Simulation summary

Mg at the Σ3(111)[1-10] symmetric tilt CTB of fcc Cu (substituting for Cu, 6.02 solute atoms per nm²) was studied in r2SCAN (remark: the solute's site lies off the boundary plane), where its shortest Mg-Cu distance equals 2.53 Å, its Bader charge of the Mg solute equals 1.58 e and its expansion normal to the boundary, relative to the clean one equals 0.15 Å.